DFT results

formula; system; functional; remark; result
amorphous InGaZnO_x (In/Ga/Zn molar ratio 1/3/6); 7 In atoms, defect-free, quenched sample 7; r²SCAN with semicore states; "such values missed their lab check, which had only other elements; a learned potential made the glass"; "mean abs(C_Q) of In-115 over all sites 199 MHz; site-averaged magnitude of the ¹¹⁵In NMR quadrupolar coupling C_Q (4 sites with 5 O in the first coordination shell) 174 MHz"
amorphous InGaO_x (In/Ga = 1/2); 24 In atoms, defect-free, quenched sample 3; LAK on r²SCAN geometries; "such values missed their lab check, which had only other elements; a learned potential made the glass"; "mean abs(C_Q) of In-115 over all sites 223 MHz; site-averaged magnitude of the ¹¹⁵In NMR quadrupolar coupling C_Q (9 sites with 5 O in the first coordination shell) 222 MHz; site-averaged magnitude of the ¹¹⁵In NMR quadrupolar coupling C_Q (14 sites with 6 O in the first coordination shell) 231 MHz"